Computed values

* gaseous Ag(PMe3), name: (trimethylphosphine)silver: ωB97M-V//ωB97X-D3(BJ) Ag(5s) character of the hole left by vertical ionisation 76 %, P(3p) character of the hole left by vertical ionisation 7 %, P(3s) character of the hole left by vertical ionisation 6 %, proportion of the orbital vacated on vertical ionisation lying outside the occupied shells of the free atoms 7 %, RMS radius of the orbital vacated by vertical ionization 2.2 Å
* gaseous Ag(PH3), name: (phosphine)silver: ωB97M-V//ωB97X-D3(BJ) Ag(5s) character of the hole left by vertical ionisation 82 %, P(3s) character of the hole left by vertical ionisation 6 %, P(3p) character of the hole left by vertical ionisation 5 %, proportion of the orbital vacated on vertical ionisation lying outside the occupied shells of the free atoms 7 %, RMS radius of the orbital vacated by vertical ionization 2.1 Å
* gaseous Ag(N2), name: (dinitrogen)silver: ωB97M-V//ωB97X-D3(BJ) Ag(5s) character of the hole left by vertical ionisation 93 %, proportion of the orbital vacated on vertical ionisation lying outside the occupied shells of the free atoms 6 %, RMS radius of the orbital vacated by vertical ionization 1.8 Å